Computed values

(11-20) CuInS2 surface in R3m, #160, 9.7 Å film by GGA-PBEsol => surface energy per unit area 0.43 J m-2
(100) Fe4CoPt3 surface in I4/mmm, #139, 7.5 Å film by EAM (force field) => surface energy per unit area 2.53 J m-2
(100) Sr2In2O5 surface in C2/m, #12, 4.8 Å film by GGA-PBEsol => surface energy per unit area 0.60 J m-2
(10-10) Sc4Zn3Si surface in R-3m, #166, 6.7 Å film by r²SCAN => surface energy per unit area 1.49 J m-2
(001) Zr2CuSi4 surface in Cmcm, #63, 9.2 Å film by r²SCAN => surface energy per unit area 1.86 J m-2
PtCuGa4 in P4/mmm, (101) surface, 6.7 Å film by SevenNet-l3i5 (machine-learned potential) => surface energy per unit area 0.65 J m-2
(001) NaAlSe2 surface in C2/m, #12, 11.3 Å film by PET-MAD-S 1.6 (machine-learned potential) => surface energy per unit area 0.47 J m-2
Zr4N5 in C2/m, (001) surface, 13.6 Å film by HSE (remark: doubtful: it includes the strain energy of another functional's geometry) => surface energy per unit area 1.36 J m-2
CoPt3Ni3 in R3m, (11-20) surface, 4.0 Å film by EAM (force field) => surface energy per unit area 2.49 J m-2
(11-20) HfZrNb2N4 surface in P3m1, #156, 6.1 Å film by PET-MAD-S 1.6 (machine-learned potential) => surface energy per unit area 2.67 J m-2
NaMnCl3 in R-3, (10-11) surface, 5.4 Å film by HSE => surface energy per unit area 0.22 J m-2
(110) CaNbO4 surface in P-1, #2, 3.7 Å film by MACE-MPA-0 (machine-learned potential) => surface energy per unit area 0.53 J m-2
(010) Sr2AuIn3 surface in Cm, #8, 7.3 Å film by PET-OMat-S (machine-learned potential) => surface energy per unit area 0.59 J m-2
(11-20) RbMnVCl6 surface in P312, #149, 12.6 Å film by r²SCAN => surface energy per unit area 0.11 J m-2
(110) Y3CoTe surface in P21/m, #11, 3.5 Å film by MACE-MPA-0 (machine-learned potential) => surface energy per unit area 0.86 J m-2
(110) Ti2NbSn surface in Ama2, #40, 4.3 Å film by r²SCAN => surface energy per unit area 1.77 J m-2
HfPt7 in I4/mmm, (100) surface, 5.9 Å film by GGA-PBEsol => surface energy per unit area 2.38 J m-2
(110) Zr4PtAg surface in P4/mmm, #123, 9.4 Å film by EAM (force field) => surface energy per unit area 1.43 J m-2
(100) ZrAsS surface in Immm, #71, 3.6 Å film by MS0 (remark: doubtful: it includes the strain energy of another functional's geometry) => surface energy per unit area 0.91 J m-2
ZnO2 in Pa-3, (110) surface, 8.6 Å film by LAK (remark: doubtful: it includes the strain energy of another functional's geometry) => surface energy per unit area 1.50 J m-2
(101) Fe4Co3 surface in I4/mmm, #139, 8.3 Å film by GGA-PBEsol => surface energy per unit area 3.02 J m-2
(001) BeP2 surface in P41212, #92, 8.5 Å film by GGA-PBEsol => surface energy per unit area 0.88 J m-2
(101) CaZn4Al2 surface in I4/mmm, #139, 4.1 Å film by MACE-MPA-0 (machine-learned potential) => surface energy per unit area 0.79 J m-2
(11-20) ScTlGeCl6 surface in P312, #149, 13.4 Å film by vdW-DF3-opt2 (remark: doubtful: it includes the strain energy of another functional's geometry) => surface energy per unit area 0.24 J m-2
(11-20) InAl3As3Sb surface in R3m, #160, 8.4 Å film by PET-OMAD-S (machine-learned potential) => surface energy per unit area 0.60 J m-2
(11-20) Lu2O2Se surface in P-3m1, #164, 3.7 Å film by PBEsol+D3 (remark: doubtful: it includes the strain energy of another functional's geometry) => surface energy per unit area 1.40 J m-2
TaCoCuAl in F-43m, (110) surface, 10.5 Å film by optB86b-vdW (remark: doubtful: it includes the strain energy of another functional's geometry) => surface energy per unit area 2.36 J m-2
ScRu2P2 in I4/mmm, (100) surface, 6.0 Å film by HSE (remark: doubtful: it includes the strain energy of another functional's geometry) => surface energy per unit area 2.19 J m-2
(110) NiSn6Bi surface in C2/m, #12, 3.4 Å film by HISS (remark: doubtful: it includes the strain energy of another functional's geometry) => surface energy per unit area 0.65 J m-2
MgGdAg in P-62m, (10-10) surface, 13.2 Å film by SevenNet-0 (machine-learned potential) (remark: not the ground state) => surface energy per unit area 0.71 J m-2
(11-20) Ag2Cu5 surface in R-3m, #166, 6.7 Å film by DFT-LDA (remark: doubtful: it includes the strain energy of another functional's geometry) => surface energy per unit area 1.55 J m-2
(10-10) Hf2Zr3N4 surface in P-3m1, #164, 5.6 Å film by GGA-PBEsol => surface energy per unit area 2.70 J m-2